Formula & Symmetry & System & Method & Remark & Result \\
\hline
In7GaTe4Se4 & Pm & S substituting for Se (site 2 of 4), 12.5% S & rVV10 & - & calculated gap between the highest occupied and lowest unoccupied levels 0.069 eV \\
GeS$_2$ (germanium disulfide) & I-42d & $\mathrm{Nb_{Ge}}$, substituted fraction x = 1/10 & DD-r²SCANH & - & calculated gap between the highest occupied and lowest unoccupied levels 2.284 eV; net spin magnetization integrated over the cell 1 μ_B; maximum spin magnetic moment on a single atom 0.594 μ_B \\
ordered Hf$_{0.75}$Zr$_{0.25}$O$_2$ & Pm & $\mathrm{N_{O}}$ (site 2 of 8), substituted fraction x = 1/16 & DD-RSH-CAM & - & calculated gap between the highest occupied and lowest unoccupied levels 3.486 eV; net spin magnetization integrated over the cell 1 μ_B; maximum spin magnetic moment on a single atom 0.773 μ_B \\
Ge$_2$As$_2$Te$_5$ & P-3m1 & $\mathrm{Cr_{Ge}}$, substituted fraction x = 1/8 & HSE06 & - & calculated gap between the highest occupied and lowest unoccupied levels 0.101 eV; net spin magnetization integrated over the cell 4 μ_B; maximum spin magnetic moment on a single atom 3.693 μ_B \\
HAlSO$_5$ & C2/c & $\mathrm{Ge_{Al}}$, substituted fraction x = 1/4 & DD-RSH-CAM & - & calculated gap between the highest occupied and lowest unoccupied levels 3.646 eV; net spin magnetization integrated over the cell 1 μ_B; maximum spin magnetic moment on a single atom 0.450 μ_B \\
alpha-PbO2-type GeO2 & Pbcn & Ni substituting for Ge, 1 in 8 & DD-r²SCANH & - & calculated gap between the highest occupied and lowest unoccupied levels 3.415 eV \\
LaCu$_2$BiO$_2$Se$_2$ & P4mm & $\mathrm{I_{Se}}$ (site 2 of 2), substituted fraction x = 1/8 & r2SCAN & - & calculated gap between the highest occupied and lowest unoccupied levels 0.000 eV \\
Ti$_4$InN$_3$ & P6$_3$/mmc & $\mathrm{O_{N}}$ (site 1 of 2), doped with 16.7% oxygen & LDA & - & calculated gap between the highest occupied and lowest unoccupied levels 0.000 eV \\
NaBa$_3$Ru$_2$O$_9$ & P6$_3$/mmc & $\mathrm{Ir_{Ru}}$, substituted fraction x = 1/4 & PBEsol & not the ground state; doubtful & calculated gap between the highest occupied and lowest unoccupied levels 0.000 eV \\
stannite Cu2HgSiTe4 & I-42m & Ir substituting for Cu, 1 in 8 & HSE06 & - & calculated gap between the highest occupied and lowest unoccupied levels 0.000 eV \\
orthorhombic zinc silicon nitride & - & $\mathrm{Sn_{Zn}}$, substituted fraction x = 1/8 & B3PW91 & - & calculated gap between the highest occupied and lowest unoccupied levels 2.615 eV \\
SrCa$_2$Pt & Pnma & - & r2SCAN & - & calculated gap between the highest occupied and lowest unoccupied levels 0.000 eV \\